1. first intermediate in the aqueous cleavage of the Si-N bond of Si(NH2)2(OH)-NHSiH3 (a cluster model of silicon nitride) by water (helped by NH4⁺), 3 further explicit waters, etchant at 1 mol/L, associative path; at this point: adduct: ωB97M-V/SMD//B3LYP-D4 Si-N Wiberg bond order (bond to the leaving group) 0.76, intrinsic atomic orbital charge on the central Si 1.76 e, intrinsic atomic orbital charge on the leaving N -1.18 e
2. third intermediate in the aqueous cleavage of the Si-N bond of Si(NH2)F2-NHSiH3 (a cluster model of silicon nitride) by water (helped by H3PO4), 3 further explicit waters, etchant at 1 mol/L, associative path; at this point: adduct: ωB97M-V/SMD//B3LYP-D4 Si-N Wiberg bond order (bond to the leaving group) 0.48, intrinsic atomic orbital charge on the central Si 1.88 e, intrinsic atomic orbital charge on the leaving N -0.93 e
3. second intermediate in the aqueous cleavage of the Si-N bond of SiF3-N(SiH3)2 (a cluster model of silicon nitride) by NH2OH (by its O), 3 further explicit waters, etchant at 1 mol/L, associative path; at this point: adduct: ωB97M-V/SMD//B3LYP-D4 Si-N Wiberg bond order (bond to the leaving group) 0.43, intrinsic atomic orbital charge on the central Si 2.00 e, intrinsic atomic orbital charge on the leaving N -1.11 e, Si-O Wiberg bond order (new bond) 0.73
4. first transition state in the aqueous cleavage of the Si-N bond of Si(NH2)2(OH)-NHSiH3 (a cluster model of silicon nitride) by OH⁻ with N(CH3)4⁺, 3 further explicit waters, etchant at 1 mol/L, its parts already together, associative path; at this point: Si-O forms: ωB97M-V/SMD//B3LYP-D4 Si-N Wiberg bond order (bond to the leaving group) 0.71, intrinsic atomic orbital charge on the central Si 1.75 e, intrinsic atomic orbital charge on the leaving N -1.19 e, Si-O Wiberg bond order (forming bond) 0.16
5. fourth intermediate in the aqueous cleavage of the Si-N bond of Si(NH2)(OH)2-NHSiH3 (a cluster model of silicon nitride) by OH⁻, 3 further explicit waters, etchant at 1 mol/L, associative path; at this point: adduct: ωB97M-V/SMD//B3LYP-D4 Si-N Wiberg bond order (bond to the leaving group) 0.37, intrinsic atomic orbital charge on the central Si 1.79 e, intrinsic atomic orbital charge on the leaving N -0.96 e
6. third intermediate in the aqueous cleavage of the Si-N bond of Si(OH)3-NHSi(CH3)3 (a cluster model of SiCN) by F⁻, 3 further explicit waters, etchant at 1 mol/L, associative path; at this point: adduct: ωB97M-V/SMD//B3LYP-D4 Si-N Wiberg bond order (bond to the leaving group) 0.37, intrinsic atomic orbital charge on the central Si 1.85 e, intrinsic atomic orbital charge on the leaving N -0.93 e, Si-F Wiberg bond order (new bond) 0.48
7. first intermediate in the aqueous cleavage of the Si-N bond of Si(SiH3)(NH2)2-NHSiH3 (a cluster model of silicon-rich nitride) by H3PO4, 3 further explicit waters, etchant at 1 mol/L, associative path; at this point: adduct: ωB97M-V/SMD//B3LYP-D4 Si-N Wiberg bond order (bond to the leaving group) 0.81, intrinsic atomic orbital charge on the central Si 1.37 e, intrinsic atomic orbital charge on the leaving N -1.17 e, Si-O Wiberg bond order (new bond) 0.66
8. third transition state in the aqueous cleavage of the Si-N bond of Si(NH2)F2-N(SiH3)2 (a cluster model of silicon nitride) by acid hydrolysis with H3O⁺, 3 further explicit waters, etchant at 1 mol/L, associative path; at this point: H transfer: ωB97M-V/SMD//B3LYP-D4 Si-N Wiberg bond order (bond to the leaving group) 0.61, intrinsic atomic orbital charge on the central Si 1.92 e, intrinsic atomic orbital charge on the leaving N -1.21 e
9. the fifth intermediate in the aqueous cleavage of the Si-N bond of Si(NH2)2F-NHSiH3 (a cluster model of silicon nitride) by H3PO4, 6 further explicit waters, etchant at 1 mol/L, associative path; at this point: adduct: ωB97M-V/SMD//B3LYP-D4 Si-N Wiberg bond order (bond to the leaving group) 0.47, intrinsic atomic orbital charge on the central Si 1.81 e, intrinsic atomic orbital charge on the leaving N -0.93 e
10. first transition state (TS1) along the pathway by which H<sub>3</sub>PO<sub>4</sub> breaks the Si–N bond of Si(CH<sub>3</sub>)(NH<sub>2</sub>)<sub>2</sub>-NHSiH<sub>3</sub> (a cluster representing SiCN) in water, 3 further explicit waters, etchant at 1 mol/L, associative path; at this point: Si-O forms: ωB97M-V/SMD//B3LYP-D4 Si-N Wiberg bond order (bond to the leaving group) 0.81, intrinsic atomic orbital charge on the central Si 1.65 e, intrinsic atomic orbital charge on the leaving N -1.16 e, Si-O Wiberg bond order (forming bond) 0.28
11. second transition state in the aqueous cleavage of the Si-N bond of Si(NH2)2(OH)-N(SiH3)2 (a cluster model of silicon nitride) by water, 3 further explicit waters, in pure water, associative path; at this point: Si-N breaks and 2 H transfers: ωB97M-V/SMD//B3LYP-D4 Si-N Wiberg bond order (bond to the leaving group) 0.42, intrinsic atomic orbital charge on the central Si 1.77 e, intrinsic atomic orbital charge on the leaving N -1.18 e
12. second saddle point along the path for aqueous-phase Si–N cleavage by OH⁻ in a Si(NH<sub>2</sub>)F<sub>2</sub>–NH<sub>2</sub> cluster representing silicon nitride, 3 further explicit waters, etchant at 1 mol/L, associative path; at this point: H transfer: ωB97M-V/SMD//B3LYP-D4 Si-N Wiberg bond order (bond to the leaving group) 0.57, intrinsic atomic orbital charge on the central Si 1.89 e, intrinsic atomic orbital charge on the leaving N -0.86 e
13. first intermediate in the aqueous cleavage of the Si-N bond of Si(NHSiH3)2F-NHSiH3 (a cluster model of silicon nitride) by water (helped by F⁻), 3 further explicit waters, etchant at 1 mol/L, associative path; at this point: adduct: ωB97M-V/SMD//B3LYP-D4 Si-N Wiberg bond order (bond to the leaving group) 0.70, intrinsic atomic orbital charge on the central Si 1.76 e, intrinsic atomic orbital charge on the leaving N -1.16 e, Si-O Wiberg bond order (new bond) 0.48
14. first transition state in the aqueous cleavage of the Si-N bond of Si(NHSiH3)2F-NHSiH3 (a cluster model of silicon nitride) by HF2⁻ with NH4⁺, 3 further explicit waters, etchant at 1 mol/L, its parts already together, associative path; at this point: Si-F forms: ωB97M-V/SMD//B3LYP-D4 Si-N Wiberg bond order (bond to the leaving group) 0.78, intrinsic atomic orbital charge on the central Si 1.82 e, intrinsic atomic orbital charge on the leaving N -1.19 e, Si-F Wiberg bond order (forming bond) 0.14
15. the second transition state in the aqueous cleavage of the Si-N bond of Si(NH2)(OH)2-N(SiH3)2 (a cluster model of silicon nitride) by HF, 3 further explicit waters, etchant at 1 mol/L, associative path; at this point: H transfer: ωB97M-V/SMD//B3LYP-D4 Si-N Wiberg bond order (bond to the leaving group) 0.48, intrinsic atomic orbital charge on the central Si 1.87 e, intrinsic atomic orbital charge on the leaving N -1.16 e
16. second transition state for cleavage of the Si–N bond in the SiBN cluster model Si(OH)<sub>3</sub>-NHBH<sub>2</sub> by HF<sub>2</sub>⁻ in water, 3 further explicit waters, etchant at 1 mol/L, associative path; at this point: H transfer: ωB97M-V/SMD//B3LYP-D4 Si-N Wiberg bond order (bond to the leaving group) 0.46, intrinsic atomic orbital charge on the central Si 1.89 e, intrinsic atomic orbital charge on the leaving N -0.91 e
17. transition state 3 for aqueous-phase rupture of the Si–N bond by H₂O with H<sub>3</sub>PO<sub>4</sub> assistance in a Si(NH<sub>2</sub>)<sub>2</sub>F-NHSiH<sub>3</sub> cluster representing silicon nitride, 3 further explicit waters, etchant at 1 mol/L, associative path; at this point: Si-O forms: ωB97M-V/SMD//B3LYP-D4 Si-N Wiberg bond order (bond to the leaving group) 0.74, intrinsic atomic orbital charge on the central Si 1.85 e, intrinsic atomic orbital charge on the leaving N -1.19 e, Si-O Wiberg bond order (forming bond) 0.06
18. second transition state in the aqueous cleavage of the Si-N bond of Si(OH)2-NH in the ring Si(OH)2NH(SiH2NH)2 (a cluster model of silicon nitride) by water (helped by H3PO4), 3 further explicit waters, etchant at 1 mol/L, associative path; at this point: H transfer: ωB97M-V/SMD//B3LYP-D4 Si-N Wiberg bond order (bond to the leaving group) 0.74, intrinsic atomic orbital charge on the central Si 1.80 e, intrinsic atomic orbital charge on the leaving N -1.20 e
19. first transition state in the aqueous cleavage of the Si-N bond of Si(OH)3-NHSiF3 (a cluster model of silicon nitride) by water, 3 further explicit waters, in pure water, associative path; at this point: Si-O forms and 2 H transfers: ωB97M-V/SMD//B3LYP-D4 Si-N Wiberg bond order (bond to the leaving group) 0.57, intrinsic atomic orbital charge on the central Si 1.84 e, intrinsic atomic orbital charge on the leaving N -1.22 e, Si-O Wiberg bond order (forming bond) 0.53
20. fifth transition state in the aqueous cleavage of the Si-N bond of Si(NHSiH3)3-NH2 (a cluster model of silicon nitride) by water (helped by H3PO4), 3 further explicit waters, etchant at 1 mol/L, associative path; at this point: Si-O breaks: ωB97M-V/SMD//B3LYP-D4 Si-N Wiberg bond order (bond to the leaving group) 0.44, intrinsic atomic orbital charge on the central Si 1.72 e, intrinsic atomic orbital charge on the leaving N -0.74 e
21. the first transition state in the aqueous cleavage of the Si-N bond of Si(NHSiH3)2(NH2)-NH2 (a cluster model of silicon nitride) by water (helped by H3PO4), 3 further explicit waters, etchant at 1 mol/L, associative path; at this point: Si-O forms: ωB97M-V/SMD//B3LYP-D4 Si-N Wiberg bond order (bond to the leaving group) 0.81, intrinsic atomic orbital charge on the central Si 1.73 e, intrinsic atomic orbital charge on the leaving N -0.99 e, Si-O Wiberg bond order (forming bond) 0.22
22. third intermediate in the aqueous cleavage of the Si-N bond of Si(NHSiH3)2F-NHSiH3 (a cluster model of silicon nitride) by HF with H3PO4, 3 further explicit waters, etchant at 1 mol/L, its parts already together, associative path; at this point: adduct: ωB97M-V/SMD//B3LYP-D4 Si-N Wiberg bond order (bond to the leaving group) 0.48, intrinsic atomic orbital charge on the central Si 1.83 e, intrinsic atomic orbital charge on the leaving N -0.93 e, Si-O Wiberg bond order (new bond) 0.42
23. third intermediate in the aqueous cleavage of the Si-N bond of Si(NHSiH3)(NH2)2-NHSiH3 (a cluster model of silicon nitride) by water, 3 further explicit waters, in pure water, associative path; at this point: adduct: ωB97M-V/SMD//B3LYP-D4 Si-N Wiberg bond order (bond to the leaving group) 0.34, intrinsic atomic orbital charge on the central Si 1.72 e, intrinsic atomic orbital charge on the leaving N -0.94 e, Si-O Wiberg bond order (new bond) 0.88
24. second saddle point along the path for aqueous-phase Si–N cleavage by HF<sub>2</sub>⁻ in a Si(NH<sub>2</sub>)F<sub>2</sub>–NHSiH<sub>3</sub> cluster representing silicon nitride, 3 further explicit waters, etchant at 1 mol/L, associative path; at this point: 2 H transfers: ωB97M-V/SMD//B3LYP-D4 Si-N Wiberg bond order (bond to the leaving group) 0.60, intrinsic atomic orbital charge on the central Si 1.94 e, intrinsic atomic orbital charge on the leaving N -1.06 e
25. second saddle point along the path for aqueous-phase Si–N cleavage by H<sub>2</sub>F<sub>3</sub>⁻ in a Si(OH)<sub>3</sub>–NHSiH<sub>3</sub> cluster representing silicon nitride, 3 further explicit waters, etchant at 1 mol/L, associative path; at this point: Si-N breaks: ωB97M-V/SMD//B3LYP-D4 Si-N Wiberg bond order (bond to the leaving group) 0.21, intrinsic atomic orbital charge on the central Si 1.93 e, intrinsic atomic orbital charge on the leaving N -0.98 e
26. second transition state in the aqueous cleavage of the Si-N bond of SiF2-NH in the ring SiF2NH(SiH2NH)2 (a cluster model of silicon nitride) by HF2⁻, 3 further explicit waters, etchant at 1 mol/L, associative path; at this point: Si-O forms and H transfer: ωB97M-V/SMD//B3LYP-D4 Si-N Wiberg bond order (bond to the leaving group) 0.61, intrinsic atomic orbital charge on the central Si 1.90 e, intrinsic atomic orbital charge on the leaving N -1.12 e, Si-O Wiberg bond order (forming bond) 0.12
27. the first intermediate in the aqueous cleavage of the Si-N bond of SiF3-N(SiH3)2 (a cluster model of silicon nitride) by H3PO4 with H3O⁺, 3 further explicit waters, etchant at 1 mol/L, its parts already together, associative path; at this point: adduct: ωB97M-V/SMD//B3LYP-D4 Si-N Wiberg bond order (bond to the leaving group) 0.76, intrinsic atomic orbital charge on the central Si 1.97 e, intrinsic atomic orbital charge on the leaving N -1.34 e, Si-O Wiberg bond order (new bond) 0.46
28. the second transition state in the aqueous cleavage of the Si-N bond of Si(NH2)3-NH2 (a cluster model of silicon nitride) by water (helped by H3PO4), 3 further explicit waters, etchant at 1 mol/L, associative path; at this point: H transfer: ωB97M-V/SMD//B3LYP-D4 Si-N Wiberg bond order (bond to the leaving group) 0.50, intrinsic atomic orbital charge on the central Si 1.73 e, intrinsic atomic orbital charge on the leaving N -0.78 e
29. the first transition state in the aqueous cleavage of the Si-N bond of Si(OH)3-NH2 (a cluster model of silicon nitride) by H2F3⁻, 3 further explicit waters, etchant at 1 mol/L, associative path; at this point: Si-F forms and H transfer: ωB97M-V/SMD//B3LYP-D4 Si-N Wiberg bond order (bond to the leaving group) 0.51, intrinsic atomic orbital charge on the central Si 1.90 e, intrinsic atomic orbital charge on the leaving N -0.78 e, Si-F Wiberg bond order (forming bond) 0.14
30. first intermediate in the aqueous cleavage of the Si-N bond of Si(NH2)3-NHSi(OH)3 (a cluster model of silicon nitride) by HF with H3O⁺, 3 further explicit waters, etchant at 1 mol/L, its parts already together, associative path; at this point: adduct: ωB97M-V/SMD//B3LYP-D4 Si-N Wiberg bond order (bond to the leaving group) 0.77, intrinsic atomic orbital charge on the central Si 1.80 e, intrinsic atomic orbital charge on the leaving N -1.21 e, Si-F Wiberg bond order (new bond) 0.58
31. second transition state in the aqueous cleavage of the Si-N bond of Si(NH2)2(OH)-N(SiH3)2 (a cluster model of silicon nitride) by acid hydrolysis with H3O⁺, 3 further explicit waters, etchant at 1 mol/L, associative path; at this point: 3 H transfers: ωB97M-V/SMD//B3LYP-D4 Si-N Wiberg bond order (bond to the leaving group) 0.69, intrinsic atomic orbital charge on the central Si 1.75 e, intrinsic atomic orbital charge on the leaving N -1.33 e
32. first saddle point along the path for aqueous-phase Si–N cleavage by H<sub>2</sub>F<sub>3</sub>⁻ in a Si(NH<sub>2</sub>)<sub>2</sub>F–NHSiH<sub>3</sub> cluster representing silicon nitride, 3 further explicit waters, etchant at 1 mol/L, associative path; at this point: Si-F forms: ωB97M-V/SMD//B3LYP-D4 Si-N Wiberg bond order (bond to the leaving group) 0.85, intrinsic atomic orbital charge on the central Si 1.89 e, intrinsic atomic orbital charge on the leaving N -1.19 e, Si-F Wiberg bond order (forming bond) 0.04